First-principles data

HSE06 on r2SCAN geometries predicts that InGaZnO₄ (space group R3m) doped with 1.4×10²¹ cm⁻³ Re on 11.1% of the Ga sites (crystal with Ga and Zn in separate layers, periodic array of neutral dopants, at the undoped r2SCAN lattice, site symmetry m, no spin-orbit coupling) (remark: not checked against measurements; another form is close in energy, and other methods may prefer it) has a calculated mean energy of the second-lowest majority-spin impurity band in the gap (above the valence band edge) of 1.79 eV, a calculated bottom of the second-lowest majority-spin impurity band in the gap (above the valence band edge) of 1.70 eV, a calculated top of the second-lowest majority-spin impurity band in the gap (above the valence band edge) of 1.87 eV, a filling of the second-lowest majority-spin impurity band in the gap of 100 %, a share on Re of the second-lowest majority-spin impurity band in the gap of 64 % and a share on Re's neighbors of the second-lowest majority-spin impurity band in the gap of 22 %.

LAK on r2SCAN geometries gives 4H-SiC (P63mc) with Bi on 0.781% of the C sites (3.8×10²⁰ cm⁻³) (periodic array of neutral dopants, site beside 4 Si (hexagonal), at the undoped r2SCAN lattice, site symmetry 3m, no spin-orbit coupling) (remark: not checked against measurements; another form is close in energy, and other methods may prefer it; its carriers are neither clearly free nor bound) a calculated mean energy of the second-lowest majority-spin impurity band in the gap (above the valence band edge) of 2.91 eV, a calculated bottom of the second-lowest majority-spin impurity band in the gap (above the valence band edge) of 2.51 eV, a calculated top of the second-lowest majority-spin impurity band in the gap (above the valence band edge) of 3.21 eV, a filling of the second-lowest majority-spin impurity band in the gap of 78 %, a share on Bi of the second-lowest majority-spin impurity band in the gap of 6 % and a share on Bi's neighbors of the second-lowest majority-spin impurity band in the gap of 19 %.